Simulation summary

formula	space group	case	method	remark	result
hexagonal ordered Ba0.5Sr0.5ZrO3	P-6m2	-	DFT (PBEsol)	doubtful: the cell and its end members may not have kept one structure	mixing enthalpy with respect to P63/mmc BaZrO3 and P63/mmc SrZrO3 3.594 meV/atom
tetragonal SrZrAu2	P4/mmm	keeping the SrZrPd2 lattice	DFT (r2SCAN)	-	DOS within ~0.2 eV of EF 0.868 states/eV per atom
tetragonal ZrNbMo2Ge2	P4mm	-	DFT (PBEsol)	-	c-axis resistivity–mean free path product 19.53 10⁻¹⁶ Ω m²
B2 RhHf	-	-	AM05	without LO-TO splitting	highest optical phonon frequency at Γ 151 1/cm
hexagonal Ra2SrBr6	P-62m	-	PET-MAD-S 1.6 (machine-learned potential)	-	minimum optical phonon frequency ω_min at the Γ point (imaginary modes negative) 35.05 1/cm
monoclinic BaTeO3	P21/m	-	DFT (PBEsol)	-	Debye temperature derived from elastic moduli 252.4 K
Mg4Zn2S4TeSe	Cm	+3% shear strain between [001] and [010]	DFT (LDA)	-	energy relative to the unstrained structure 1.041 meV/atom; shear stress τ 0.489 GPa
BeHg3Te4	P-4m2	-	DFT (r2SCAN)	without LO-TO splitting	highest optical phonon frequency at Γ 412 1/cm